Simulation summary

| Crystal | System | Theory | Remark | Result |
|---|---|---|---|---|
| yttrium-doped HfO2 in the polar Pca2_1 phase, Y on 6.25% of cation sites with compensating V_O on 1.56% of O sites | film orientation (111), biaxial strain -2%, alloy model: one Hf30Y2O63 SQS, domain state: single, tensor axes: 1 = long axis, 3 = P direction from the fluorite reference | r2SCAN meta-GGA | not checked against measurements | piezoelectric constant e33 -1.41 C/m²; piezoelectric constant e31 -1.09 C/m²; piezoelectric constant e32 -1.40 C/m²; piezoelectric constant e15 -0.13 C/m²; piezoelectric constant e24 0.69 C/m² |
| Zn/Hf co-substituted wurtzite AlN with cation-site fractions of 16.7% Zn and 16.7% Hf | (0001) film, -1% biaxial strain, one Al32Zn8Hf8N48 SQS, single-domain | r2SCAN meta-GGA | not checked against measurements | piezoelectric constant e33 1.77 C/m²; piezoelectric constant e31 -0.68 C/m²; piezoelectric constant e15 -0.36 C/m²; piezoelectric constant e31,f of a clamped film -1.43 C/m² |
| Zn/Zr co-substituted wurtzite AlN with cation-site fractions of 16.7% Zn and 16.7% Zr | (0001) film, +3% biaxial strain, one Al32Zn8Zr8N48 SQS, single-domain | DFT-LDA | not checked against measurements | piezoelectric constant e33 3.20 C/m²; piezoelectric constant e31 -0.57 C/m²; piezoelectric constant e15 -0.16 C/m²; piezoelectric constant e31,f of a clamped film -2.59 C/m² |
| Hf0.5Zr0.5O2 in the polar orthorhombic Pca2_1 structure with La replacing 3.12% and Ga replacing 3.12% of the cations, charge-balanced by vacancies on 1.56% of the O sites | unstressed, one Hf15Zr15LaGaO63 special quasi-random structure, single-domain, long axis labelled 1, positive 3 along the polarization relative to the fluorite parent phase | DFT-LDA | not checked against measurements | piezoelectric constant e33 -1.87 C/m²; piezoelectric constant e31 -1.19 C/m²; piezoelectric constant e32 -1.67 C/m²; piezoelectric constant e15 -0.13 C/m²; piezoelectric constant e24 0.57 C/m² |
| Ca/Ti co-substituted wurtzite AlN with cation-site fractions of 8.33% Ca and 8.33% Ti | stress-free, Al40Ca4Ti4N48 SQS supercell, one configuration, monodomain | HSE06 hybrid DFT | not checked against measurements | piezoelectric constant e33 1.68 C/m²; piezoelectric constant e31 -0.53 C/m²; piezoelectric constant e15 -0.31 C/m²; piezoelectric constant e31,f of a clamped film -1.20 C/m² |
| indium-doped wurtzite AlN (8.33% of cation sites) with dopants only in alternate basal planes | relaxed lattice, Al44In4N48 simulation cell, single ferroelectric domain | HSE06 hybrid DFT | not checked against measurements | piezoelectric constant e33 1.44 C/m²; piezoelectric constant e31 -0.59 C/m²; piezoelectric constant e15 -0.34 C/m²; piezoelectric constant e31,f of a clamped film -1.01 C/m² |
| wurtzite Al0.75Sc0.25N with Si on 6.25% of the cation sites and compensating vacancies on 2.08% of the cation sites | (0001) film at +3% biaxial strain, one quasi-random Al32Sc12Si3N48 cell, single domain | GGA-PBEsol | not checked against measurements; functionals disagree widely | piezoelectric constant e33 4.04 C/m² |
| europium-doped HfO2 in the polar Pca2_1 phase, Eu on 6.25% of cation sites with compensating V_O on 1.56% of O sites | unstressed, one Hf30Eu2O63 special quasi-random structure, single-domain, long axis labelled 1, positive 3 along the polarization relative to the fluorite parent phase | HSE06 hybrid DFT | not checked against measurements | piezoelectric constant e33 -1.30 C/m²; piezoelectric constant e31 -1.74 C/m²; piezoelectric constant e32 -1.41 C/m²; piezoelectric constant e15 -0.30 C/m²; piezoelectric constant e24 0.50 C/m² |
| wurtzite Al0.75Sc0.25N with B on 4.17% of the cation sites | stress-free, one quasi-random Al34Sc12B2N48 cell, single domain | HSE06 hybrid DFT | not checked against measurements | piezoelectric constant e33 2.26 C/m²; piezoelectric constant e31 -0.67 C/m²; piezoelectric constant e15 -0.21 C/m²; piezoelectric constant e31,f of a clamped film -1.88 C/m² |
| calcium-doped Hf0.5Zr0.5O2 in the polar Pca2_1 phase, Ca on 3.12% of cation sites with compensating V_O on 1.56% of O sites | film orientation (111), biaxial strain +1%, alloy model: one Zr16Hf15CaO63 SQS, domain state: single, tensor axes: 1 = long axis, 3 = P direction from the fluorite reference | r²SCAN+rVV10 | not checked against measurements | piezoelectric constant e33 -1.26 C/m²; piezoelectric constant e31 -1.52 C/m²; piezoelectric constant e32 -1.62 C/m²; piezoelectric constant e15 -0.24 C/m²; piezoelectric constant e24 0.66 C/m² |
| Mo-substituted orthorhombic Pca2_1 Hf0.5Zr0.5O2 (Mo on 12.5% of cation sites) compensated by vacancies on 6.25% of cation sites | unstressed, one Zr14Hf12Mo4O64 special quasi-random structure, single-domain, long axis labelled 1, positive 3 along the polarization relative to the fluorite parent phase | r2SCAN meta-GGA | not checked against measurements; the polar phase is strongly distorted; functionals disagree widely | piezoelectric constant e33 -1.26 C/m² |
| Zn/Mo co-substituted wurtzite AlN with cation-site fractions of 6.25% Zn and 2.08% Mo | stress-free, Al44Zn3MoN48 SQS supercell, one configuration, monodomain | r²SCAN+rVV10 | not checked against measurements | piezoelectric constant e33 1.55 C/m²; piezoelectric constant e31 -0.60 C/m²; piezoelectric constant e15 -0.30 C/m²; piezoelectric constant e31,f of a clamped film -1.07 C/m² |
| wurtzite AlN alloyed with Yb at 8.33% of the cation sites | stress-free, Al44Yb4N48 SQS supercell, one configuration, monodomain | DFT-LDA | not checked against measurements | piezoelectric constant e33 1.87 C/m²; piezoelectric constant e31 -0.72 C/m²; piezoelectric constant e15 -0.35 C/m²; piezoelectric constant e31,f of a clamped film -1.44 C/m² |
| wurtzite GaN alloyed with Y at 33.3% of the cation sites | (0001) film, -1% biaxial strain, one Ga32Y16N48 SQS, single-domain | GGA-PBEsol | not checked against measurements | piezoelectric constant e33 1.63 C/m²; piezoelectric constant e31 -0.71 C/m²; piezoelectric constant e15 -0.44 C/m²; piezoelectric constant e31,f of a clamped film -1.61 C/m² |
| scandium-doped Hf0.5Zr0.5O2 in the polar Pca2_1 phase, Sc on 6.25% of cation sites with compensating V_O on 1.56% of O sites | film orientation (001), biaxial strain -3%, alloy model: one Hf15Zr15Sc2O63 SQS, domain state: single, tensor axes: 1 = long axis, 3 = P direction from the fluorite reference | DFT-LDA | not checked against measurements; functionals disagree widely | piezoelectric constant e33 -0.49 C/m² |
| wurtzite AlN alloyed with B at 4.17% of the cation sites | (0001) film, -1% biaxial strain, one Al46B2N48 SQS, single-domain | r²SCAN+rVV10 | not checked against measurements | piezoelectric constant e33 1.28 C/m²; piezoelectric constant e31 -0.63 C/m²; piezoelectric constant e15 -0.35 C/m²; piezoelectric constant e31,f of a clamped film -0.97 C/m² |